Calculated properties

HSE06+D3(BJ)//r2SCAN+rVV10 gives a 6-atom Ni cluster on Si(111), with one CH3 on each top Si atom (lowest form found, unreacted with the surface) (remark: the same calculation in r2SCAN+rVV10 missed its lab check; an atom lies within the surface; may include a change of the surface itself; the lowest form lies wholly beneath the top layer; a much lower form may have been missed; a larger cell may hold a lower, longer shape; the flat form isn't level) a binding energy per atom against isolated adatoms (positive if bound) of 0.30 eV.